DFT results

tetragonal BrCaCl₂SbSr₂ (space group P4/mmm) | HISS (remark: doubtful: it includes the strain energy of another functional's geometry) | formation energy referenced to the P4/mmm phases of Sr₂CaSbBr₃ and Sr₂CaSbCl₃ 0.248 meV/atom